DFT results

When ScSb2 (space group P4/nmm, tetragonal) (at the lattice parameters of USb2) is calculated with HSE, the calculated band-gap energy is 0.00 eV. When Zn5Mg2O7 (space group Imm2, orthorhombic) (29% unlike-species pairs, Imm2 ordering) is calculated with GGA-PBEsol, the calculated band-gap energy is 1.05 eV. When LaRuPtSi2 (space group P4/nmm) is calculated with HSE, the calculated band-gap energy is 0.00 eV. We ran HISS on NbBaS3 (space group Pm-3m, cubic) and found that its calculated band-gap energy is 0.00 eV.